At the PBEsol level, TlGa3Te4S4 (P1) shows a ΔH<sub>f</sub> of -0.10 eV atom⁻¹.
At the r²SCAN+D3(BJ) level, CaMgVI<sub>6</sub> (P312) (+2% (0001) biaxial strain) (remark: without LO-TO splitting) shows a maximum zone-center phonon frequency (no LO-TO splitting) of 218 cm⁻¹.
At the r²SCAN+D3(BJ) level, Cd<sub>2</sub>AlNO<sub>2</sub> (Cmc2<sub>1</sub>) shows a lowest zone-centre optic mode frequency (negative when imaginary) of 71.53 cm⁻¹.
At the HSE06 level, CuAg2C3N3S3 (Cm) (+3.6% biaxial strain in the (001) plane) shows an average volume per atom of 22.8 Å³ per atom.